| crystal | symmetry | case | theory | vacuum work function [eV] |
|---|---|---|---|---|
| MnCo2B2 (manganese cobalt boride) | Cmmm | (111) surface plane | r2SCAN | 4.91 |
| Ti-Cr-Ir compound TiCrIr2 | I4/mmm | (112) surface plane | r2SCAN | 4.57 |
| TiMo2Si (titanium molybdenum silicide) | P42/mmc | (102) surface plane | r2SCAN | 4.31 |
| Mn-Co-Ga compound MnCoGa | P-3m1 | (01-12) surface plane | r2SCAN | 4.58 |
| Nb2V5CrBeB4 | P4/mcc | (102) surface plane, without spin polarization | r2SCAN | 4.20 |
| Mn-Fe-Al compound MnFe3Al | P21/c | (011) surface plane | r2SCAN | 3.99 |
| NiAs-type FeSb | P63/mmc | (11-22) surface | r2SCAN | 4.54 |
| Cr3Al2Ge (chromium aluminum germanide) | P-3m1 | (11-20) surface plane | r2SCAN | 4.63 |
| Ti-Mn-Al compound Ti2Mn3Al | P63/mmc | (21-30) surface plane | r2SCAN | 3.84 |
| MgCrS2 (magnesium chromium sulfide) | C2/c | (11-3) surface plane | r2SCAN | 3.94 |
| cementite-type tricobalt carbide | - | (031) surface plane | r2SCAN | 5.06 |
| Mn4Co4Ni | P-3m1 | (10-12) surface | r2SCAN | 3.99 |
| Ti-Mo-Fe compound Ti2MoFe6 | I41/amd | (112) surface plane | r2SCAN | 3.98 |
| Rh6BeAl5 | P4/mmm | (001) surface | r2SCAN | 4.50 |
| CrTi2N4 (chromium titanium nitride) | Fd-3m | (111) surface plane | r2SCAN | 3.66 |
| Co-Ga compound Co3Ga | P4/mmm | (110) surface plane | r2SCAN | 4.73 |
| FeB-type manganese monoboride | - | (211) surface plane | r2SCAN | 4.54 |
| Ir2FeGa | Fm-3m | (331) surface | r2SCAN | 4.83 |
| Mn2GaGe (manganese gallium germanide) | P4/mmm | (110) surface plane | r2SCAN | 4.29 |
| MgB2C2 | Cmce | (001) surface plane | r²SCAN+rVV10 | 3.80 |
| Ti13Ga3B20 (titanium gallium boride) | Pmmm | (010) surface plane | r2SCAN | 4.04 |
| Mn11W3N14 | C2 | (100) surface | r2SCAN | 4.27 |
| MgMn2B4 | Immm | (001) surface | r2SCAN | 3.40 |
| Ti-Mn-Ir compound TiMn8Ir5 | Cmmm | (171) surface plane | r2SCAN | 4.73 |
| ErFe4Si2 (erbium iron silicide) | Pnnm | (121) surface plane | r2SCAN | 4.16 |
| Sn3Ge | Pmma | (001) surface | r2SCAN | 4.33 |
| Mn3B4 (manganese boride) | Immm | (112) surface plane | r2SCAN | 4.81 |
| ReIr | Pmma | (011) surface | r2SCAN | 5.01 |
| TlNi2Te2 (thallium nickel telluride) | I4/mmm | (101) surface plane | r2SCAN | 4.22 |
| NiAs-type chromium monoselenide | - | (11-24) surface plane | r²SCAN+rVV10 | 4.14 |
| Nb-Mn compound NbMn2 | I4/mmm | (102) surface plane | r²SCAN+rVV10 | 4.26 |
| Co2AlSi2 (cobalt aluminum silicide) | P-3m1 | (01-11) surface plane, without spin polarization | r2SCAN | 4.68 |